Crystal, System, Functional, Remark, Result
"dissociation of Cl from adsorbed SiCl3OC(CH3)(CHC(CH3)(O)), leaving SiCl2OC(CH3)(CHC(CH3)(O))* with Cl* also adsorbed, on the Co/Si-terminated (110) facet of CoSi2", -, harmonic transition-state theory on r2SCAN+rVV10//rev-vdW-DF2, "the same calculation in rev-vdW-DF2 missed its lab check on barriers; a lower, chelated state may have been missed; DFT didn't follow the whole path", "log10(k1/s⁻¹), forward step, T = 200 °C 6.8; log10(k1/s⁻¹), forward step, T = 300 °C 7.8; log10(k1/s⁻¹), forward step, T = 400 °C 8.4"
polar orthorhombic (Pca21) ZrO2 with Nd on 6.25% of the cation sites and compensating vacancies on 1.56% of the O sites, "clamped to the polar phase's (111) plane at -2% biaxial strain, in its own lowest orientation, one quasi-random Zr30Nd2O63 cell", r2SCAN+rVV10, -, effective coordination number (ECN) of Nd 6.9; average bond distance of Nd to its bonded neighbors 2.360 angstrom; effective coordination number (ECN) of Zr 6.6; average bond distance of Zr to its bonded neighbors 2.130 angstrom; effective coordination number (ECN) of O 3.3; average bond distance of O to its bonded neighbors 2.135 angstrom